## crystalline AlSb (F-43m) containing 6.25 C_Al impurities per hundred Al sites (1.1×10²¹ cm⁻³), periodic impurity array (q = 0), undoped r2SCAN+rVV10 latt. params., w/o SOC
TASK on r2SCAN geometries results
remark: not checked against measurements
share of the conduction band edge on C: 8.5 %
spin splitting of the conduction band edge (minority minus majority): 0.092 eV